Calculated properties

Formula & Symmetry & Method & Result \\
\hline
Mg2RhBi2 & I41/amd & r2SCAN+rVV10 & unscreened Drude plasma energy 3.55 eV; energy of the lowest-lying plasmon 14.25 eV; plasmonic quality factor −ε_1/ε_2 at 633 nm 0.24; solar-weighted absorptance of an optically thick sample 40 %; light transmittance τ_v of a 10 nm layer 27 %; spectral extent of optical hyperbolicity 0.00 eV \\
hexagonal SnPdPr & P6̄2m & r2SCAN meta-GGA & unscreened Drude plasma energy 2.42 eV; smallest principal Drude plasma energy ħω_p 2.05 eV; energy of the lowest-lying plasmon 13.21 eV; solar-weighted absorptance of an optically thick sample 47 %; light transmittance τ_v of a 10 nm layer 25 %; spectral extent of optical hyperbolicity 0.00 eV \\
rhombohedral Zr₄AgS₈ & R3̄m & r2SCAN meta-GGA & unscreened Drude plasma energy 2.10 eV; smallest principal Drude plasma energy ħω_p 0.80 eV; energy of the lowest-lying plasmon 0.89 eV; width of the transparent window on the high-energy side of the plasmon 1.01 eV; solar-weighted absorptance of an optically thick sample 72 %; light transmittance τ_v of a 10 nm layer 50 % \\
tetragonal AlIr₂Mg & P4/mmm & r2SCAN meta-GGA & unscreened Drude plasma energy 7.24 eV; smallest principal Drude plasma energy ħω_p 7.08 eV; energy of the lowest-lying plasmon 19.75 eV; solar-weighted absorptance of an optically thick sample 36 %; light transmittance τ_v of a 10 nm layer 33 %; spectral extent of optical hyperbolicity 0.00 eV \\